DFT results

compound, space group, case, theory, remark, max. displacement of host atoms [Å]
Sr4Zn3Ge, Pmm2, "neutral Zn interstitial, 32-atom cell", r2SCAN meta-GGA, -, 0.482
SrCuGe, P63/mmc, "neutral Sr interstitial, 24-atom cell", r2SCAN meta-GGA, -, 0.794
IrRh₂Al₈, "P1, #1", "neutral N in an interstitial position, 33 atoms/cell", r2SCAN meta-GGA, -, 0.611
Mg14GaSn, P-6m2, "neutral Mg interstitial, 32-atom cell", r2SCAN meta-GGA, doubtful: a label or description may not fit the structure that was computed, 2.740
SrIrCoO₆, "P312, #149", "neutral O self-interstitial, 27 atoms/cell", r2SCAN meta-GGA, -, 0.739
In2SeS, Imm2, "neutral H interstitial, 32-atom cell", r²SCAN+D3(BJ), -, 0.330
PbSn₃Se₄, "Cmmm, #65", "neutral O in an interstitial position, 32 atoms/cell", r2SCAN meta-GGA, -, 0.470
SrMo₂Si₂C, "P4/mmm, #123", "neutral Mo self-interstitial, 24 atoms/cell", r2SCAN meta-GGA, -, 0.887
Sr₂Rh₅Zn₅, "Pmmm, #47", "neutral B in an interstitial position, 24 atoms/cell", r2SCAN meta-GGA, -, 0.522
ordered In₀.₆₂₅Al₀.₃₇₅Sb, "Cm, #8", "neutral Al self-interstitial, 48 atoms/cell", r2SCAN meta-GGA, -, 0.324
HfCrFeAl, "F4̄3m, #216", "neutral B in an interstitial position, 32 atoms/cell", r2SCAN meta-GGA, doubtful, 0.528
NiTeO₄, "Imma, #74", "neutral Li in an interstitial position, 24 atoms/cell", r2SCAN meta-GGA, not the ground state, 0.060
PbBi3Fe3TiO12, P1, "neutral O vacancy (site 10 of 12), 40-atom cell", r2SCAN meta-GGA, not the ground state, 0.345
VAl₄O₇, "Cmcm, #63", "neutral O self-interstitial, 24 atoms/cell", HSE06 hybrid DFT, -, 1.970
SrVP₂O₈, "C2/m, #12", "neutral O vacancy defect (site 3 of 3), 48 atoms/cell", DFT (PBEsol), -, 0.694
Ba3Cu2Si4, C2/m, "neutral Si interstitial, 27-atom cell", r2SCAN meta-GGA, -, 1.954